Calculated properties

crystal & case & theory & remark & relative energy ΔE of the reactant complex (free gas + empty glass = 0) [eV] \\
\hline
ZnSnO$_3$ (amorphous) & reaction Zn-O + H2O → Zn-OH + H-O of one molecule with one Zn-O bond, at one 1.98 Å bond picked for a low product, with the attacked Zn bonded to 5 O, and the leaving O to 2 Zn and 2 Sn at angles of 94°, 102° and 108° to the bond & PBE0-D3(BJ) on r2SCAN+rVV10 geometries & not checked against measurements; a learned potential made the glass; the search is unsure in glasses with a metal & -0.36 \\
Si$_{40}$O$_{70}$ model of amorphous SiOₓ with x = 1.75 & reaction Si-Si + HBr → Si-Br + H-Si of one molecule with one Si-Si bond, one typical site, d(Si–Si) = 2.38 Å, attacked Si bound to 3 O + 1 Si, leaving Si to 3 O + 1 Si, ∠(attacked–leaving–neighbor) = 107°, 108°, 118° & rev-vdW-DF2 on r2SCAN+rVV10 geometries & not checked against measurements; the glass is a bond-switching model & 0.19 \\
borosilicate glass with four B to 15 Si (modelled as Si30B8O72) & reaction B-O + H2 → B-H + H-O of one molecule with one B-O bond, at one 1.38 Å bond picked for a low product, with the attacked B bonded to 3 O, and the leaving O to 2 B at an angle of 130° to the bond & r2SCAN on r2SCAN+rVV10 geometries & not checked against measurements; the glass is a bond-switching model & -0.03 \\
LaAlO$_3$ (amorphous) & reaction Al-O + H2 → Al-H + H-O of one molecule with one Al-O bond, for a representative 1.78 Å bond between the Al under attack (bound to 4 O) and the leaving-group O (bound to 2 Al and 1 La, at 114° and 122° to the bond) & r2SCAN+rVV10 & not checked against measurements; a learned potential made the glass; the search is unsure in glasses with a metal & 0.12 \\
GeSe (amorphous) & reaction Ge-Ge + HF → Ge-F + H-Ge of one molecule with one Ge-Ge bond, at one 2.5 Å bond picked for a low product, with the attacked Ge bonded to 3 Se and 1 Ge, and the leaving Ge to 4 Ge at angles of 82°, 107° and 112° to the bond & r2SCAN+rVV10 & not checked against measurements; a learned potential made the glass & 0.05 \\
Hf$_2$Si$_2$O$_5$N$_2$ (amorphous) & reaction Hf-O + NH3 → Hf-NH2 + H-O of one molecule with one Hf-O bond, single 2.02 Å bond picked for low TS energy, attacked Hf 6-fold coordinated by O, leaving O 2-fold coordinated by Hf, bond angle at that O 104° & r2SCAN on r2SCAN+rVV10 geometries & not checked against measurements; a learned potential made the glass; other bonds change too; the search is unsure in glasses with a metal; includes a lasting rearrangement of the glass & -0.21 \\
GeS$_2$ (amorphous) & reaction Ge-S + H2 → Ge-H + H-S of one molecule with one Ge-S bond, single 2.25 Å bond picked for low TS energy, attacked Ge 4-fold coordinated by S, leaving S 2-fold coordinated by Ge, bond angle at that S 104° & rev-vdW-DF2 on r2SCAN+rVV10 geometries & not checked against measurements; a learned potential made the glass; other bonds change too; the molecule is no longer intact at the start; includes a lasting rearrangement of the glass & -0.21 \\
Ga$_2$O$_3$ (amorphous) & reaction Ga-O + H2S → Ga-SH + H-O of one molecule with one Ga-O bond, for one representative 1.85 Å Ga–O bond, attacked Ga coordinated by 5 O, leaving O by 2 Ga, Ga–O–Ga angle 126° & rev-vdW-DF2 on r2SCAN+rVV10 geometries & not checked against measurements; a learned potential made the glass; other bonds change too; the search is unsure in glasses with a metal & 1.68 \\
organosilicate glass (SiCOH) with CH3/Si = 1/3 (Si$_{30}$C$_{10}$O$_{55}$H$_{30}$ model) & reaction Si-CH3 + HBr → Si-Br + CH4 of one molecule with one Si-CH3 bond, representative scissile bond of 1.83 Å, attacked Si center bearing 3 O and 1 C, departing C bearing 3 H and 1 Si, angled 110°, 110° and 112° from that bond & rev-vdW-DF2 on r2SCAN+rVV10 geometries & not checked against measurements; the glass is a bond-switching model & 0.11 \\
CaMgSi$_2$O$_6$ (amorphous) & reaction Ca-O + H2 → Ca-H + H-O of one molecule with one Ca-O bond, one 2.31 Å bond, chosen for its low-lying saddle point, between the attacked Ca (bonded to 6 O) and the leaving O (bonded to 1 Si and 2 Ca, at 108° and 132° to the bond) & r2SCAN+rVV10 & not checked against measurements; a learned potential made the glass; the search is unsure in glasses with a metal & -0.02 \\
organosilicate glass (SiCOH) with 25% of its bridges as Si-CH$_2$-Si (Si$_{32}$C$_{16}$O$_{48}$H$_{32}$ model) & reaction Si-C + CH3OH → Si-OCH3 + H-C of one molecule with one Si-C bond, representative scissile bond of 1.86 Å, attacked Si center bearing 2 O and 2 C, departing C bearing 2 H and 2 Si, angled 108°, 110° and 118° from that bond & PBE0-D3(BJ) on r2SCAN+rVV10 geometries & not checked against measurements; the glass is a bond-switching model & -0.63 \\
TiO$_2$ (amorphous) & reaction Ti-O + CH3OH → Ti-OCH3 + H-O of one molecule with one Ti-O bond, for one 1.93 Å Ti–O bond selected for low product energy, attacked Ti coordinated by 5 O, leaving O by 2 Ti, Ti–O–Ti angle 155° & r2SCAN+rVV10 & not checked against measurements; a learned potential made the glass; other bonds change too; the search is unsure in glasses with a metal; includes a lasting rearrangement of the glass & -0.35 \\
amorphous As2Se3 & reaction Se-Se + HF → Se-F + H-Se of one molecule with one Se-Se bond, at one 2.37 Å bond picked as typical, with the attacked Se bonded to 1 Se and 1 As, and the leaving Se to 1 Se and 1 As at an angle of 90° to the bond & rev-vdW-DF2 on r2SCAN+rVV10 geometries & not checked against measurements; a learned potential made the glass & -0.31 \\
amorphous Si$_{40}$O$_{40}$N$_{18}$C$_{10}$H$_{14}$ cell representing SiOCN with 11 at.% H & reaction Si-N + H2S → Si-SH + H-N of one molecule with one Si-N bond, for a representative 1.74 Å Si–N bond, attacked Si coordinated by 3 O and 1 N, leaving N by 1 H and 2 Si at 107° and 139° to the bond & PBE0-D3(BJ) on r2SCAN+rVV10 geometries & not checked against measurements; the glass is a bond-switching model & -0.48 \\
a-Si:H supercell of composition H$_{12}$Si$_{108}$ (hydrogen atomic fraction 10%) & reaction Si-H + NH3 → Si-NH2 + H2 of one molecule with one Si-H bond, reacting bond 1.5 Å long, chosen for a low transition-state energy, attacked atom Si bonded to H (1.50 Å) and three Si (2.35, 2.36, 2.38 Å), leaving atom H bonded to 1 Si & rev-vdW-DF2 on r2SCAN+rVV10 geometries & not checked against measurements; a learned potential made the glass; other bonds change too; some cells of the glass have a lower form & -1.15 \\
amorphous Zn2SiO4 & reaction Si-O + H2 → Si-H + H-O of one molecule with one Si-O bond, at one 1.6 Å bond picked for a low transition state, with the attacked Si bonded to 4 O, and the leaving O to 1 Si and 1 Zn at an angle of 109° to the bond & r2SCAN+rVV10 & not checked against measurements; a learned potential made the glass; the search is unsure in glasses with a metal & -0.03 \\